First-principles data

formula	system	theory	remark	result
Si(100)-(2×1), with one H on each dimer atom, carrying the product of Ru(PhEt)(Et-chd) → Ru(PhEt)* + Et-chd	reaction RuH(PhEt)* + H2 → RuH2(PhEt·H)*, surface cell area 1.18 nm²	rev-vdW-DF2//r2SCAN+rVV10	not checked against measurements; a lower path may exist; the precursor's own reaction is doubtful	activation barrier (from the adsorbed state) 1.32 eV; transition-state energy (relative to the separated reactants) 1.23 eV
amorphous HfO2 with 6.7 OH per nm²	reaction Hf(NMe2)4 → HfC8H24N4(H)* (in which the surface's O-H bond parts, with what it took from the surface in brackets; Hf(NMe2)4 = tetrakis(dimethylamido)hafnium) at a full inhibitor layer of (dimethylamino)dimethyl(3,3,3-trifluoropropyl)silane (bound by SiMe2(C2H4CF3)(NMe2) + H* → SiC5H10F3* + C2H7N; 1.7 per nm²), less one molecule per cell,, 1.19 nm² cell	optB88-vdW//r2SCAN+rVV10	not checked against measurements; a product has no bond to the surface, and might desorb; one patch of a glass that a learned potential made	reaction energy (from the separated reactants to the adsorbed products) -1.53 eV
clean Ru(0001) surface	reaction Ir(MeCp)(chd) → Ir(chd)* + MeCp* (Ir(MeCp)(chd) = (1,3-cyclohexadiene)(methylcyclopentadienyl)iridium), 1.01 nm² periodic slab, gas held at 10 Pa	transition-state theory on rev-vdW-DF2//r2SCAN+rVV10	this method missed its lab check on sticking probabilities; a higher saddle may lie on the way; crowded by its periodic images; the adsorbed molecule has a nearly broken bond	Arrhenius activation energy of the reaction from the adsorbed state (250 °C) 0.27 eV; log10 of the rate constant of the reaction from the adsorbed state in s⁻¹ (250 °C) 11.7
pristine (100) surface of TiN	reaction [C12H28NSi]* + Ru(EtCp)2 → EtCp* + [C12H28NSi]Ru(EtCp)* (Ru(EtCp)2 = bis(ethylcyclopentadienyl)ruthenium) at a full inhibitor layer of (dimethylamino)dimethyl(octyl)silane (bound by SiMe2(nOct)(NMe2) → SiC12H28N* + ½ H2; 1.1 per nm²), surface cell area 1.78 nm²	optB88-vdW//r2SCAN+rVV10	not checked against measurements; from a constrained structure, not a true saddle	transition-state energy (relative to the separated reactants) 4.50 eV
bare Ru(0001) versus hydroxylated rutile SnO2(110), with 4.7 terminal OH and 4.7 bridging OH per nm²	initial uptake of bis(ethylcyclopentadienyl)ruthenium with no inhibitor, precursor pressure of 10 Pa	transition-state theory on r2SCAN+rVV10 (no better than guessing on published processes)	this method missed its lab check on sticking probabilities; first steps on ideal surfaces, not a film's selectivity; this approach missed its lab check on selectivity; uptake on Ru(0001) may be too high	log10 of the uptake rate on Ru(0001) over that on SnO2 (150 °C) 19.2; log10 of the uptake rate on Ru(0001) over that on SnO2 (250 °C) 16.3; log10 of the uptake rate on Ru(0001) over that on SnO2 (350 °C) 14.3
bare Ru(101̄0) versus methylated amorphous SiO₂ (a model of SiOCH), with 2.8 Si-CH₃ and 1.4 OH per nm²	initial uptake of bis(ethylcyclopentadienyl)ruthenium with no inhibitor, precursor pressure of 10 Pa	transition-state theory on r2SCAN+rVV10 (no better than guessing on published processes)	this method missed its lab check on sticking probabilities; first steps on ideal surfaces, not a film's selectivity; one patch of a glass that a learned potential made; the limits are for a further step that takes 1 s or no time; the slab may have a lower form; this approach missed its lab check on selectivity; uptake on Ru(10-10) may be too high; uptake on SiOCH may be too high	lower limit of log10 of the uptake rate on Ru(10-10) over that on SiOCH (150 °C) 18.8; upper limit of log10 of the uptake rate on Ru(10-10) over that on SiOCH (150 °C) 22.8
disordered RuO₂ layer on Ru(0001), with 3.8 OH per nm² (a model of ruthenium's native oxide)	reaction O-H* + Mo(NMe2)4 → O-Mo(NMe2)3* + HNMe2 (Mo(NMe2)4 = tetrakis(dimethylamido)molybdenum), 1.57 nm² periodic slab, gas held at 10 Pa	transition-state theory on rev-vdW-DF2//r2SCAN+rVV10	this method missed its lab check on sticking probabilities; a lower path may exist; includes a change of the surface's moments; includes a rearrangement of the surface; its electronic state is in doubt; one patch of a glass that a learned potential made	log10 of the net rate per site in s⁻¹, ignoring competing reactions (150 °C) 4.2; log10 of the net rate per site in s⁻¹, ignoring competing reactions (250 °C) 4.1; log10 of the net rate per site in s⁻¹, ignoring competing reactions (350 °C) 4.1; log10 of the net rate per site in s⁻¹, ignoring competing reactions (450 °C) 4.1
clean W(110) surface	tetrakis(dimethylamido)hafnium adsorbed on a full inhibitor layer of imidazole (bound by imidazole → C3H3N2* + ½ H2; 6.1 per nm²), less one molecule per cell,, surface cell area 1.48 nm²	r2SCAN+rVV10	not checked against measurements; the inhibitors move aside, over an unknown barrier	molecular adsorption energy (negative if bound) -1.20 eV
clean Cu(111) surface	reaction HfCp(NMe2)3 → Hf(C5H5)(NMe2)2* + NMe2* (HfCp(NMe2)3 = (cyclopentadienyl)tris(dimethylamido)hafnium) at a full inhibitor layer of butanoic acid (bound by nPrCOOH → C4H7O2* + ½ H2; 6.1 per nm²), less one molecule per cell,, surface cell area 1.48 nm²	rev-vdW-DF2//r2SCAN+rVV10	not checked against measurements; a higher saddle may lie on the way; a surface atom is drawn up, over an unknown barrier; an unconfirmed saddle	transition-state energy (relative to the separated reactants) 2.64 eV; activation barrier (from the adsorbed state) 3.16 eV; shift of the transition-state energy by the inhibitor (inhibited less uninhibited surface, each at its best site) 2.83 eV
amorphous SiO₂ with 4.1 OH/nm²	tricarbonyl(trimethylenemethane)ruthenium adsorbed on a full inhibitor layer of (dimethylamino)dimethyl(3,3,3-trifluoropropyl)silane (bound by SiMe2(C2H4CF3)(NMe2) + H* → SiC5H10F3* + C2H7N; 2.1 per nm²), 1.45 nm² periodic slab, gas held at 10 Pa	transition-state theory on ωB97M-V//r2SCAN+rVV10	not checked against measurements; one patch of a glass that a learned potential made; the slab has a lower form; with estimated vibrations	log10 of the equilibrium fractional coverage by the intact molecule, ignoring reactions (250 °C) -8.2
amorphous WO3 with 4.1 OH per nm² (a model of tungsten's native oxide)	reaction C5H13O2Si* + H* → C3H8 + C2H6O2Si* at a full inhibitor layer of trimethoxy(propyl)silane (bound by Si(nPr)(OMe)3 + H* → SiC5H13O2* + CH4O; 2.0 per nm²), 1.46 nm² cell	r2SCAN+rVV10	this method missed its lab check on layers' densities and losses; a higher saddle may lie on the way; a lower path may exist; one patch of a glass that a learned potential made	activation barrier 2.12 eV
bare C54-TiSi2(001)	dimethylbis(methylcyclopentadienyl)hafnium adsorbed, 1.57 nm² cell, gas at 10 Pa	transition-state theory on rev-vdW-DF2//r2SCAN+rVV10	not checked against measurements; includes a rearrangement of the surface; the slab has a lower form	log10 of the equilibrium fractional coverage by the intact molecule, ignoring reactions (250 °C) -0.5
Mo(110)-(2×1)-O (0.5 ML, threefold hollow sites)	reaction Ru(tmm)(CO)3 → RuC6H6O2* + CO* (Ru(tmm)(CO)3 = tricarbonyl(trimethylenemethane)ruthenium) at a full inhibitor layer of butanethiol (bound by BuSH → C4H9S* + ½ H2; 5.0 per nm²), less one molecule per cell,, 1.82 nm² periodic slab, gas held at 10 Pa	transition-state theory on rev-vdW-DF2//r2SCAN+rVV10	not checked against measurements; a higher saddle may lie on the way; an unconfirmed saddle; the product can fall back, so it assumes a further step that takes 1 s; the reference layer relaxed to a lower form; with estimated vibrations	log10 of the net rate per site in s⁻¹, ignoring competing reactions (150 °C) -25.3; log10 of the net rate per site in s⁻¹, ignoring competing reactions (250 °C) -23.3; log10 of the net rate per site in s⁻¹, ignoring competing reactions (350 °C) -22.0
Si0.5Ge0.5(100)-(2×1), with one H on each dimer atom	reaction Ge-H* + SiH3Cl → Ge-SiH3* + HCl, 1.22 nm² cell	r2SCAN+rVV10	one random arrangement of the alloy	H-Cl distance at the transition state (a bond that the reaction forms) 2.02 Å; Si-Ge distance at the transition state (a bond that the reaction forms) 2.73 Å; Ge-H distance at the transition state (a bond that the reaction breaks) 1.80 Å; Si-Cl distance at the transition state (a bond that the reaction breaks) 3.11 Å; lower bound on the transition state's imaginary frequency 306 cm-1
amorphous Al₂O₃ with 7.2 OH/nm²	reaction [C2H3O2]* + MoF6 → F* + [C2H3O2]MoF5* at a full inhibitor layer of acetic acid (bound by AcOH + OH* → C2H3O2* + H2O; 5.4 per nm²), 1.11 nm² periodic slab, gas held at 10 Pa	transition-state theory on optB88-vdW//r2SCAN+rVV10	not checked against measurements; from a constrained structure, not a true saddle; one patch of a glass that a learned potential made; other bonds change too; the constraint may raise the top; the product can fall back, so it assumes a further step that takes 1 s; the reference layer relaxed to a lower form; the slab has a lower form; with estimated vibrations	log10 of the net rate per site in s⁻¹, ignoring competing reactions (250 °C) -25.7; log10 of the net rate per site in s⁻¹, ignoring competing reactions (400 °C) -23.1; log10 of the net rate per site in s⁻¹, ignoring competing reactions (550 °C) -21.5
wurtzite-type CoO(0001) surface with a bridging OH coverage of 5.7 nm⁻² (model of the native oxide of Co)	reaction [C2H5O]* + Hf(NMe2)4 → NMe2* + [C2H5O]Hf(NMe2)3 (Hf(NMe2)4 = tetrakis(dimethylamido)hafnium) at a full inhibitor layer of ethanol (bound by EtOH + OH* → C2H5O* + H2O; 5.7 per nm²), less one molecule per cell,, 1.40 nm² periodic slab, gas held at 10 Pa	transition-state theory on optB88-vdW//r2SCAN+rVV10	not checked against measurements; from a constrained structure, not a true saddle; in the adsorbed product the ligand only bridges to the surface; other bonds change too; this method nearly closes the oxide's gap; with estimated vibrations	log10 of the reverse rate constant in s⁻¹ (250 °C) 6.6
bare Ge(100) slab with buckled Ge–Ge dimers in p(2×2) periodicity	reaction PH2(tBu) → PH(tBu)* + H* (PH2(tBu) = (tert-butyl)phosphine), 1.28 nm² periodic slab, gas held at 10 Pa	transition-state theory on HSE06-D3(BJ)//r2SCAN+rVV10	r2SCAN+rVV10 missed its lab check on sticking probabilities; a lower path may exist; the product can fall back, so it assumes a further step that takes 1 s	log10 of the net rate per site in s⁻¹, ignoring competing reactions (150 °C) 1.6; log10 of the net rate per site in s⁻¹, ignoring competing reactions (250 °C) 1.7; log10 of the net rate per site in s⁻¹, ignoring competing reactions (350 °C) 1.1; log10 of the net rate per site in s⁻¹, ignoring competing reactions (450 °C) -0.6
bare cubic TaN(100), distorted	reaction Hf(NMe2)4 → C8H23HfN4* + H* (by C-H scission, on the surface's metal atoms; Hf(NMe2)4 = tetrakis(dimethylamido)hafnium), 1.54 nm² cell	rev-vdW-DF2//r2SCAN+rVV10	r2SCAN+rVV10 missed its lab check on barriers; a structure isn't fully relaxed; includes a rearrangement of the surface; its electronic state is in doubt; the ideal slab's distortion is peculiar to this cell	activation barrier (from the adsorbed state) 0.56 eV
amorphous Si3N4 with 4.3 NH2 and 4.3 NH per nm², carrying the product of N-H* + Ru(dmpd)2 → N-Ru(dmpd)* + Hdmpd	H2 adsorbed, 1.16 nm² periodic slab, gas held at 10 Pa	transition-state theory on optB88-vdW//r2SCAN+rVV10	not checked against measurements; one patch of a glass that a learned potential made; the precursor's own reaction is doubtful; the slab has a lower form	log10 of the equilibrium fractional coverage by the intact molecule, ignoring reactions (250 °C) -10.7
amorphous MoO₃ with an OH density of 4.1 nm⁻², as a model of native Mo oxide	reaction O-H* + Hf(NMe2)4 → O-Hf(NMe2)3* + HNMe2 (Hf(NMe2)4 = tetrakis(dimethylamido)hafnium) at a full inhibitor layer of bis(dimethylamino)dimethylsilane (bound by SiMe2(NMe2)2 + H* → SiC4H12N* + C2H7N; 2.0 per nm²), less one molecule per cell,, surface cell area 1.46 nm²	r2SCAN+rVV10	not checked against measurements; one patch of a glass that a learned potential made	reaction energy (from the separated reactants to the adsorbed products) -3.26 eV
hydroxylated wurtzite ZnO(0001) (5.6 bridging OH/nm²)	reaction [C4H9S]* + MoO2Cl2 → Cl* + [C4H9S]MoO2Cl at a full inhibitor layer of butanethiol (bound by BuSH + OH* → C4H9S* + H2O; 5.5 per nm²), less one molecule per cell,, surface cell area 1.44 nm²	rev-vdW-DF2//r2SCAN+rVV10	not checked against measurements; from a constrained structure, not a true saddle; the polar slab has an unscreened field; the top may be a constrained point on the way into the layer	transition-state energy (relative to the separated reactants) 0.51 eV